## Al2AsSb (space group R3m)
GGA-PBE results
formation energy from the elements: -0.29 eV atom⁻¹

## Hf₂TiO₆ (space group Immm, No. 71)
r²SCAN results
remark: doubtful: it includes the strain energy of another functional's geometry
formation energy from the elements: -3.47 eV atom⁻¹

## CoNi₂B₃ (space group C2/m, No. 12)
MACE-MPA-0 (machine-learned potential) results
formation energy from the elements: -0.28 eV atom⁻¹

## Al₄TeSeS₂ (space group Pm, No. 6)
PBEsol+SOC results
remark: doubtful: it includes the strain energy of another functional's geometry
formation energy from the elements: -0.58 eV atom⁻¹

## MnFeCo (space group P3m1)
DFT-LDA results
remark: doubtful: it includes the strain energy of another functional's geometry
formation energy from the elements: 0.06 eV atom⁻¹

## NbTa₂MoC₄ (space group Cmm2, No. 35)
GGA-PBE results
formation energy from the elements: -0.22 eV atom⁻¹

## PtCoO₂ delafossite
GGA-PBEsol results
formation energy from the elements: -0.94 eV atom⁻¹

## Na4SbVAs4 (space group I222)
DFT-LDA results
remark: doubtful: it includes the strain energy of another functional's geometry
formation energy from the elements: -0.27 eV atom⁻¹

## HfZr₂TiN₄ (space group P2/m, No. 10)
LAK results
remark: doubtful: it includes the strain energy of another functional's geometry
formation energy from the elements: -1.80 eV atom⁻¹

## Zr₂RuNb₂N₅ (space group R3m, No. 160)
GGA-PBEsol results
formation energy from the elements: -1.21 eV atom⁻¹

## InGa₃AlSbAs₄ (space group Cm, No. 8)
DFT-LDA results
remark: doubtful: it includes the strain energy of another functional's geometry
formation energy from the elements: -0.26 eV atom⁻¹

## Ag₂TaNbO₆ (space group R-3, No. 148)
GGA-PBE results
formation energy from the elements: -1.90 eV atom⁻¹